First-principles data

Compound & Symmetry & Method & Remark & Enthalpy of mixing ΔH_mix from the P63mc end members AgI and LiI [meV per atom] \\
\hline
Li2AgI3 & Cmc21 & WC & doubtful: it includes the strain energy of another functional's geometry & 1.226 \\